First-principles data

cubic CaF2, electron transport by PBEsol on HSE06 bands -> total density-of-states effective mass at room temperature 0.55 m_0, 300 K effective density of states of the band 1.0 ×10¹⁹ per cm³, modeled Seebeck coefficient at a carrier concentration of 1 × 10¹⁸ cm⁻³ and 300 K -360 μV K⁻¹, modeled maximum power factor at room temperature 1.5 μW/(cm K²), high-frequency relative permittivity 2.10, static dielectric constant 8.3
chalcopyrite AgAlTe2, electron transport by PBEsol on HSE06 bands with spin–orbit coupling -> total density-of-states effective mass at room temperature 0.14 m_0, 300 K effective density of states of the band 0.14 ×10¹⁹ per cm³, modeled Seebeck coefficient at a carrier concentration of 1 × 10¹⁸ cm⁻³ and 300 K -220 μV K⁻¹, modeled maximum power factor at room temperature 11 μW/(cm K²), high-frequency relative permittivity 7.60, static dielectric constant 9.4
Sn3GeO8 in Immm, electrons by PBEsol on HSE06 bands -> total density-of-states effective mass at room temperature 0.24 m_0, 300 K effective density of states of the band 0.29 ×10¹⁹ per cm³, modeled Seebeck coefficient at a carrier concentration of 1 × 10¹⁸ cm⁻³ and 300 K -260 μV K⁻¹, modeled maximum power factor at room temperature 4.3 μW/(cm K²), high-frequency relative permittivity 4.10, static dielectric constant 13.5
InAlN2 in #26, mobile holes (h⁺) by PBEsol on HSE06 bands with spin–orbit coupling -> total density-of-states effective mass at room temperature 1.9 m_0, 300 K effective density of states of the band 6.6 ×10¹⁹ per cm³, modeled Seebeck coefficient at a carrier concentration of 1 × 10¹⁸ cm⁻³ and 300 K 530 μV K⁻¹, modeled maximum power factor at room temperature 13 μW/(cm K²), high-frequency relative permittivity 5.20, static dielectric constant 9.9